r2SCAN gives TiV₂B (space group Cmcm, #63) an abs(C_Q) for V of 2.58 MHz, a highest NQR transition frequency for V of 0.498 MHz, an electric field gradient V_zz at B of 0.29 ×10²¹ V/m², a η_Q(B) of 0.59, an abs(C_Q) for B of 0.289 MHz and a highest NQR transition frequency for B of 0.153 MHz.